Computed values

Ta2Mo5 in I4/mmm; GGA-PBEsol; V/N: 15.9 Å³/atom
PtZnIn in F-43m; GGA-PBEsol; V/N: 19.3 Å³/atom